First-principles data

ZrSiC2 (space group P3m1, no. 156)
functional: PET-OMat-S (machine-learned potential)
bulk modulus B: 155 GPa

Ni8CoMn3 (space group P4/mmm, no. 123)
functional: SevenNet-l3i5 (machine-learned potential)
bulk modulus B: 177 GPa

Mo2WTaP4 (space group Pmm2, no. 25)
functional: MACE-MPA-0 (machine-learned potential)
bulk modulus B: 243 GPa

Al2RhRu (space group P4/mmm, no. 123)
functional: PBEsol
bulk modulus B: 217 GPa

NbTiSi4 (space group F222, no. 22)
functional: MACE-MPA-0 (machine-learned potential)
bulk modulus B: 183 GPa

Pb2Zn2Se3Te (space group Pm)
functional: PET-OMAD-S (machine-learned potential)
bulk modulus B: 41 GPa

Al2Ga2AsSb3 (space group R3m, no. 160)
functional: PET-OMat-S (machine-learned potential)
bulk modulus B: 50 GPa

Cu3Au-type ZnPt3, on the lattice of Pt3Ag
functional: PW91
bulk modulus B: 155 GPa

In2NiCo (space group P4/mmm, no. 123)
functional: MACE-MPA-0 (machine-learned potential)
bulk modulus B: 123 GPa

Zn3SeTe2 (space group I-4m2, no. 119)
functional: PBEsol+D3
bulk modulus B: 59 GPa

Mg2Li (space group P-62m, no. 189)
functional: PET-OMat-S (machine-learned potential)
bulk modulus B: 28 GPa

Heusler AlRu2Ti
functional: r2SCAN+rVV10
bulk modulus B: 232 GPa

Heusler Co2MnGe
functional: r2SCAN
bulk modulus B: 212 GPa

Ga7AlP2As6 (space group R3)
functional: GFN1-xTB (tight binding)
bulk modulus B: 58 GPa

WHfTaC3 (space group Imm2, no. 44)
functional: MACE-MPA-0 (machine-learned potential)
bulk modulus B: 352 GPa

Hf2PbCaO6 (space group P4/mmm, no. 123)
functional: MACE-MPA-0 (machine-learned potential)
bulk modulus B: 170 GPa